DFT results

Task: estimate the RPBE ΔSCF on r2SCAN+rVV10 geometries result for a C atom (in C3H9Si; bonded to 3 H and Si; one of 3 alike) of the adsorbed product of the step SiMe3Cl → SiMe3* + Cl* on clean TiN(100) slab (coverage = 0.86/nm2) (remark: not checked against measurements; the product may have lower forms).
Answer: BE(C 1s) + Φ(adsorbate-free surface) − BE(C 1s, C bonded to 3 H and Si in SiMe3Cl gas) -2.34 eV